With revPBE, we obtain for orthorhombic intermetallic TiCoCuAl [Pmmm] an E_f of -0.29 eV/atom.
With DFT (PBEsol), we obtain for monoclinic TaNbO5 (tantalum niobium oxide) [P21/m] an E_f of -2.83 eV/atom.
Calculations on orthorhombic GeSi [Imm2] with rSCAN yield an E_f of 0.02 eV/atom.
With DFT (PBE), we obtain for orthorhombic intermetallic Ni2CuSn [Amm2] (remark: doubtful: it includes the strain energy of another functional's geometry) an E_f of -0.09 eV/atom.
With PET-OMat-S (machine-learned potential), we obtain for orthorhombic GeSc2SeTe3 [Imm2] an E_f of -0.89 eV/atom.
With DFT (PBE), we obtain for NbTaSi2 [Cmmm] an E_f of -0.28 eV/atom.
Calculations on monoclinic Fe3Cu3Se4 (iron copper selenide) [Cm] with PET-OMat-S (machine-learned potential) yield an E_f of 0.00 eV/atom.
Calculations on triclinic AsO8SbV2 [P1] with DFT (LDA) yield an E_f of -2.17 eV/atom.
Calculations on rhombohedral Ti3Zr2N5 (titanium zirconium nitride) [R-3m] with DFT (PBE) (remark: doubtful: it includes the strain energy of another functional's geometry) yield an E_f of -1.67 eV/atom.
With PBE+U, we obtain for orthorhombic GeNiO4Sr [Pnma] an E_f of -2.30 eV/atom.
With MACE-MPA-0 (machine-learned potential), we obtain for trigonal MgCd2ZnO4 (magnesium cadmium zinc oxide) [P3m1] an E_f of -1.62 eV/atom.
Calculations on rhombohedral Li2CuMn3O8 (lithium copper manganese oxide) [R-3m] with DFT (r2SCAN) (remark: doubtful: it includes the strain energy of another functional's geometry) yield an E_f of -1.93 eV/atom.
Calculations on monoclinic CdCoS2Sb2 [Pm] with DFT (LDA) yield an E_f of -0.31 eV/atom.
With DFT (LDA), we obtain for TiMoRu3Co3 [Pm] (remark: doubtful: it includes the strain energy of another functional's geometry) an E_f of -0.14 eV/atom.
With PET-OMat-S (machine-learned potential), we obtain for orthorhombic TiPdNi2Si8 (titanium palladium nickel silicide) [Cmmm] an E_f of -0.26 eV/atom.
Calculations on trigonal intermetallic In2Cu [P-3m1] with DFT (PBE) yield an E_f of 0.10 eV/atom.
Calculations on hexagonal GaVC2 (gallium vanadium carbide) [P63mc] with DFT (r2SCAN) yield an E_f of 0.25 eV/atom.
Calculations on trigonal Cd2SeTe [P3m1] with SCAN (remark: doubtful: it includes the strain energy of another functional's geometry) yield an E_f of -0.56 eV/atom.
Calculations on hexagonal AsClGa2 [P-6m2] with MACE-MPA-0 (machine-learned potential) (remark: doubtful: it includes the strain energy of another functional's geometry) yield an E_f of -0.25 eV/atom.
With DFT (LDA), we obtain for tetragonal Ba2CaHf3O9 (barium calcium hafnium oxide) [P4/mmm] (remark: doubtful: it includes the strain energy of another functional's geometry) an E_f of -3.79 eV/atom.
Calculations on cubic AsGa4Sb3 [P-43m] with DFT (PBE) yield an E_f of -0.19 eV/atom.
Calculations on rhombohedral CaPdBr6 (calcium palladium bromide) [R-3] with DFT (PBE) yield an E_f of -0.92 eV/atom.
Calculations on trigonal AlBIn4N6 [P3m1] with PET-OMat-S (machine-learned potential) yield an E_f of -0.08 eV/atom.
With DFT (PBE), we obtain for hexagonal Ba2H3NS6 [P-62m] an E_f of -0.63 eV/atom.